Computed values

Formula	Symmetry	Theory	Re ε_r at 633 nm wavelength	Im(ε) at 633 nm
YbAuBi	P6_3mc	r2SCAN+rVV10	16	17
ScRh6Ir	P4/mmm	r²SCAN	-27	39
MnCrN2	P6_3/mmc	r²SCAN	6.3	15
BaNi2Ga2	Fddd	r²SCAN	-4.5	9.0
CaAu4ZnIn2	R-3m	r²SCAN	-12	24
Hf2ZrGa	P4/mmm	r²SCAN	-4.4	28
Hf2NbIn	P4/mmm	r²SCAN	5.9	18
Sr2Cu3ZnAs4	P-4m2	r²SCAN	9.2	7.3
LaCo2Zn5	Immm	r²SCAN	-10	23
TaPtSi	P-62m	r²SCAN	4.9	16
Pd8Au2P	Immm	r²SCAN	-9.4	19
Pd3Be	Cmcm	r²SCAN	-8.0	21
YScRu	P-62m	r²SCAN	4.4	25
Sc3N2S	P-3m1	r²SCAN	-0.20	3.0
CaAg2SbS4	I-4m2	r²SCAN	2.8	5.0
TiMnC	P-62m	r²SCAN	28	28
YNiGa2Al2	Cmcm	r²SCAN	-1.4	24
CaEuFeNbO6	F-43m	r2SCAN+U	5.3	0.83
Mg2AuSn	P4/mmm	r²SCAN	-20	9.2
Hf10AuSn7	P-31m	r²SCAN	4.1	18
YIrIn5	P4/mmm	r²SCAN	0.38	25
BiInS2	R-3m	r2SCAN+rVV10	19	28
Sc4AsSe4	I4/m	r²SCAN	7.7	6.4
BaPdPtSn2	I-4m2	r²SCAN	-3.6	8.9